DFT results

When Nb<sub>2</sub>S<sub>10</sub>Sn<sub>3</sub> [C2/m] is calculated with optB88-vdW (remark: doubtful: it includes the strain energy of another functional's geometry), the formation energy per atom is -0.76 eV per atom.

We ran HSE on Ag<sub>2</sub>CuGa<sub>2</sub> [I4mm] and found that its formation energy per atom is -0.01 eV per atom.

When CoGaGe [Pnma] is calculated with GGA-PBEsol, the formation energy per atom is -0.24 eV per atom.

As measured, YAlO3 (perovskite, Pnma) has a formation enthalpy of -1813.4 kJ/mol (298 K). When YAlO3 [R-3c] is calculated with r²SCAN, the formation energy per atom is -3.68 eV per atom.

We ran RPA@PBEsol on MnP<sub>2</sub> (manganese diphosphide) [P6/mmm] (remark: not the ground state; doubtful: it includes the strain energy of another functional's geometry) and found that its formation energy per atom is 0.42 eV per atom.

When KSmS2 [R-3m] is calculated with MACE-MPA-0 (machine-learned potential), the formation energy per atom is -1.88 eV per atom.

When Ag<sub>7</sub>Cu [C2/m] is calculated with HSE, the formation energy per atom is 0.03 eV per atom.

We ran r²SCAN on In<sub>4</sub>Y [P2<sub>1</sub>/m] (remark: doubtful: it includes the strain energy of another functional's geometry) and found that its formation energy per atom is -0.37 eV per atom.